With r²SCAN, we obtain for Na<sub>3</sub>Dy<sub>5</sub>Cl<sub>18</sub> in Pm (remark: 4f moments left out) a magnetic moment of 0.0 μB per atom.

Calculations on Cu₂ZrGeS₄ in Pm, monoclinic with GGA-PBE yield a magnetic moment of 0.0 μB per atom.

With r2SCAN+rVV10, we obtain for Ra<sub>2</sub>CuO<sub>2</sub>I in R-3m a magnetic moment of 0.0 μB per atom.

Calculations on Ni<sub>2</sub>RhPt<sub>2</sub> in P4/m with r²SCAN yield a magnetic moment of 0.7 μB per atom.

With r²SCAN, we obtain for Rb<sub>4</sub>GeO<sub>4</sub> in C2/c a magnetic moment of 0.0 μB per atom.

Calculations on Gd2CI in R-3m with r²SCAN yield a magnetic moment of 3.7 μB per atom.

Calculations on NiAs-type PtBi with GGA-PBE yield a magnetic moment of 0.0 μB per atom.

Calculations on SrCuSi in P63/mmc with r2SCAN+rVV10 yield a magnetic moment of 0.0 μB per atom.

With r2SCAN+rVV10, we obtain for elpasolite Cs2NaLuCl6 in Fm-3m a magnetic moment of 0.0 μB per atom.

Calculations on CoTe in P6<sub>3</sub>/mmc with r²SCAN yield a magnetic moment of 0.0 μB per atom.

Calculations on CsInTi2O6 in P-1 with r2SCAN+rVV10 yield a magnetic moment of 0.0 μB per atom.

With r²SCAN, we obtain for Re3Ge3As4 in Im-3m a magnetic moment of 0.0 μB per atom.

With rev-vdW-DF2, we obtain for TiMoS in P4/nmm a magnetic moment of 0.0 μB per atom.

Calculations on Be<sub>9</sub>H<sub>4</sub>O<sub>7</sub> in I-4m2 with r2SCAN+rVV10 yield a magnetic moment of 0.0 μB per atom.

Calculations on Na<sub>4</sub>TeI<sub>2</sub> in R-3m with r2SCAN+rVV10 yield a magnetic moment of 0.0 μB per atom.

Calculations on ilmenite-type ZnSnO<sub>3</sub> in R-3 with r2SCAN+rVV10 yield a magnetic moment of 0.0 μB per atom.